amorphous-phase InGaZnO4, O atom (neighbours Ga at 1.92 Å (which has 5 O), Zn at 1.92 Å (3 O), Zn at 1.97 Å (4 O); 3.32 Å from the defect) at an O vacancy (charge 0; the missing O was bonded to 1 In, 1 Ga and 2 Zn; nearest metals Ga at 1.8 Å, In at 2.3 Å, Zn at 2.5 Å, Zn at 2.5 Å and Zn at 3.2 Å) | HSE06 on r2SCAN geometries (remark: such values missed their lab check; a learned potential made the glass) | ¹⁷O QCC (C_Q) 2.94 MHz | EFG asymmetry parameter η 0.80
zinc incorporated at one Si lattice site 5.1 Å beneath the PtSi(011) surface (Si-terminated), c > a > b cell setting | BEEF-vdW on rescaled rev-vdW-DF2 geometries (remark: the same calculation in rev-vdW-DF2 missed its lab check on pure metals) | reaction energy ΔE for host + Zn(s) → Zn-substituted host + Si(s) -0.14 eV
Mo in Im-3m, Ru on Mo's site at the top of the slip by 1/2[1-11] on (110) | PBEsol on r2SCAN geometries (remark: not checked against measurements) | E_seg at the site nearest the fault plane, negative for binding -0.526 eV
CHCO* dissociation into CH* and CO* on Ir(111) | optB88-vdW//rev-vdW-DF2 (remark: not checked against measurements) | reaction energy with each species adsorbed separately -1.30 eV
(101)-oriented α-cristobalite SiO2 with a single-silanol surface concentration of 4.9 × 10¹⁴ cm⁻², C atom (in C12H29HfN3; bonded to H, N and C) of the adsorbed product of the step O-Hf(NEt2)3* + H → O-Hf(NEt2)2(NEtCHMe)* + H2 (earlier: Hf(NEt2)4 binds at O-H and loses NEt2 as HNEt2), coverage = 0.61/nm2 | PBEsol ΔSCF on r2SCAN+rVV10 geometries (remark: its lab check passed, but had no case like this; the product may have lower forms; about the mean of a spin-split line) | carbon 1s ionisation energy referred to the adsorbate-free surface's vacuum level after calibration against a single measured line 289.96 eV
gas-phase dissociative ionization e⁻ + SiCl3(NEt2) → SiCl2(NEt2)⁺ + Cl + 2 e⁻ | ωB97M-V//ωB97X-D3(BJ) (remark: not checked against measurements) | thermochemical reaction threshold ΔE(0 K) 11.25 eV
the reaction Mo((CH3)3CNH)((CH3)3CN)(NH3)* → Mo((CH3)3CNH2)((CH3)3CN)(NH2)* on Mo/N-terminated β-Mo2N(001) | rev-vdW-DF2 (remark: this method puts whole depositions too far uphill; the program warned about an electronic state) | reaction energy with each species adsorbed separately -0.02 eV
CH3N(C)CHCO on the (0001) surface of cobalt | r2SCAN+rVV10//rev-vdW-DF2 (remark: the same calculation in rev-vdW-DF2 missed its lab check) | ΔEf [CH4(g)/NH3(g)/H2O(g)/H2(g) reference] 5.84 eV
hydrogenated amorphous silicon carbide (SiC:H) with 42% H (modelled as Si40C44H60), reaction Si-C + H2O → Si-OH + H-C of one molecule with one Si-C bond, at one 1.88 Å bond picked as typical, with the attacked Si bonded to 4 C, and the leaving C to 2 H and 2 Si at angles of 107°, 108° and 111° to the bond, with the molecule beside it, before it reacts | r2SCAN+rVV10 (remark: the glass is a bond-switching model) | partial charge of the attacked silicon from Bader analysis 2.72 e | q_Bader(leaving C) -1.42 e | Bader charge on the O atom of the molecule -1.25 e | partial charge (Bader) on the transferred H 0.60 e
NbAl3 in I4/mmm, V_Nb–F complex, F coordinated by 2 Al | PBEsol on rescaled r2SCAN geometries (remark: not checked against measurements) | Eb of interstitial F to the vacancy (no ZPE, Eb > 0 for attraction) 2.40 eV | Eb(F–vacancy) for interstitial F (positive = bound, incl. r²SCAN ZPE) 2.42 eV
reactant complex of the gas-phase reaction CH3C(O)OH + Si(OH)3(Si(OH)3) → SiH(OH)3 + Si(OH)3(OC(O)(CH3)), singlet; second reactant: a molecular model of an oxygen vacancy, which is an Si-Si bond; surface modeled: silica | ωB97X-D3(BJ) | entropy with respect to the infinitely separated reactants (298 K, 1 bar) -173.0 J/(mol K) | q_Hirshfeld (first reactant fragment) 0.04 e
(010)-oriented NiSi with a bare surface (Pnma axes, b shorter than a and c), etch step CF4(g) → CF3 (on 1 Ni) + F (on 1 Si) (CF4 breaking its C-F bond), 1.13 nm² supercell | RPBE//r2SCAN+rVV10 (remark: not checked against measurements; the surface is metastable, as it has a lower form) | adsorption energy of the reactant in the initial state, negative when bound 0.11 eV | product energy with respect to the separated reactants -0.88 eV